vdW-DF-C09 gives rhombohedral Sc₄C₂Bi (R3̄m) a density of states within about 0.4 eV of the Fermi energy of 0.614 states/eV per atom.

r2SCAN predicts that hexagonal intermetallic BaSrAu₄(112̄0) (P6/mmm) (9.5 Å film) has a density of states within about 0.2 eV of the Fermi energy of 0.334 states/eV per atom.

PBEsol gives perovskite yttrium scandate(001) (10.8 Å film) a γ_surf of 1.5 J m-2.

r²SCAN+rVV10 gives a neutral Ni vacancy in NiHgF6 (R-3) (32-atom cell) a total spin moment per cell of 2 μB and a largest local magnetic moment (spin contribution) of 0.181 μB.